We ran r²SCAN+U on hexagonal BiFe11O19Zn in P63mc, No. 186 and found that its formation energy is -1.6 eV per atom.

We ran DFT (r2SCAN) on orthorhombic CuHK2Mn2S4 in Pmc21, No. 26 and found that its bulk modulus is 24 GPa.

When the (201) facet of tetragonal B4Be4Nb3Ta in P42cm, No. 101 is calculated with DFT (r2SCAN), the surface energy is 3.6 J/m².

When orthorhombic selenium(IV) oxide (SeO2) in Pbcm, No. 57 (nonmagnetic calculation) is calculated with r²SCAN+rVV10, the formation energy is -0.7 eV per atom. In experiments on SeO2 (P42/mbc), the formation enthalpy is -0.815 eV/atom (298 K).

We ran r²SCAN+U on orthorhombic FeLi2MgO4 in C2221, No. 20 (element: Li) (remark: may include the filling of a band) and found that its binding energy of the loosest Li atom is 4.50 eV and its voltage for the loosest Li atom is 4.50 V.

We ran DFT (r2SCAN) on ZrFeAl4 in P4/mmm and found that its density is 4.50 g/cm³, its energy above competing phases is 59 meV/atom, its cohesive energy is 4.52 eV/atom and its states at Fermi level is 0.33 per eV per atom.

When tetragonal Al10Co3Fe7 in P4/mmm, No. 123 is calculated with DFT (r2SCAN), the shear modulus is 101 GPa and the Young's modulus is 246 GPa.

We ran DFT (r2SCAN) on tetragonal As2BaFeZn in P4/nmm, No. 129 and found that its magnetic moment is 0.0 μB per atom.